First-principles data

adsorbed SiHCl₃ on TMS-capped α-cristobalite SiO₂(101), 2.4 O-TMS/nm² and 2.4 OH/nm², molecular adsorption, coverage 0.61 nm⁻²; RPBE-D3//r2SCAN+rVV10 (remark: not checked against measurements; one of several forms of this termination); E_ad (negative values indicate attraction to the surface) -0.38 eV